Compound  Symmetry  Functional  Result
Na<sub>3</sub>Ca<sub>2</sub>RhO<sub>6</sub>  C2/m  DFT-r2SCAN  electron density-of-states effective mass 18 m_e; effective conduction band density of states (300 K) 2e+21 per cm³; gap to the next-higher conduction band in the same spin channel 0.00 eV; hole mass 12 m_e; hole density-of-states effective mass 18 m_e; valence band effective density of states N<sub>v</sub> at 300 K 1.9e+21 per cm³
PdB<sub>2</sub>O<sub>4</sub>  I-42d  GW (G0W0 from r2SCAN)  theoretical bandgap energy 3.41 eV
La<sub>2</sub>YAg<sub>2</sub>Al<sub>7</sub>  R-3m  DFT-r2SCAN  avg. Im ε<sub>inter</sub> for λ from 800 to 2500 nm 38
wurtzstannite Cu<sub>2</sub>ZnSiSe<sub>4</sub>  -  DFT-r2SCAN  average QTAIM charge of Cu 0.42 e; average QTAIM charge of Zn 0.83 e; average QTAIM charge of Si 2.10 e; average QTAIM charge of Se -0.94 e